DFT results

Calculations on Er-substituted polar orthorhombic HfO<sub>2</sub> with Er on 6.25% of cation sites and 1.56% of the O sites vacant to compensate it ((001) film at +2% biaxial strain, one quasi-random Hf30Er2O63 cell, uniform polarization reversal with the polar and spacer layers swapping roles) with LDA (remark: not checked against measurements) yield an end-point energy difference of the switching path (final minus initial) at fixed dopant arrangement of 10.7 meV per formula unit and a P<sub>s</sub> along c (ΔP/2) of 46.3 μC/cm2.
With PBEsol, we obtain for Al/W co-substituted Pca2₁ Hf<sub>0.5</sub>Zr<sub>0.5</sub>O<sub>2</sub> (Al on 6.25% of cation sites, W on 3.12% of cation sites) (stress-free, one quasi-random Zr15Hf14Al2WO64 cell, uniform polarization reversal with the polar and spacer layers swapping roles) (remark: not checked against measurements) an end-point energy difference of the switching path (final minus initial) at fixed dopant arrangement of 9.5 meV per formula unit and a P<sub>s</sub> along c (ΔP/2) of 45.6 μC/cm2.
With r2SCAN+rVV10, we obtain for Y/W co-substituted Pca2₁ HfO<sub>2</sub> (Y on 12.5% of cation sites, W on 6.25% of cation sites) (stress-free, one quasi-random Hf26Y4W2O64 cell, uniform polarization reversal through the tetragonal structure) (remark: not checked against measurements) an end-point energy difference of the switching path (final minus initial) at fixed dopant arrangement of -0.3 meV per formula unit and a P<sub>s</sub> along c (ΔP/2) of 49.7 μC/cm2.
Calculations on Al- and F-doped o-Hf<sub>0.5</sub>Zr<sub>0.5</sub>O<sub>2</sub> (Pca2₁), Al on 6.25% of cation sites and F on 3.12% of anion sites (stress-free, one quasi-random Hf15Zr15Al2O62F2 cell, uniform polarization reversal with the polar and spacer layers swapping roles) with PBEsol (remark: not checked against measurements) yield an end-point energy difference of the switching path (final minus initial) at fixed dopant arrangement of 27.6 meV per formula unit and a P<sub>s</sub> along c (ΔP/2) of 45.6 μC/cm2.